First-principles data

* ZnThAsN (space group #166): DD-r²SCANH with spin-orbit coupling bandgap difference (lowest direct − fundamental, DD-r2SCANH) 0.15 eV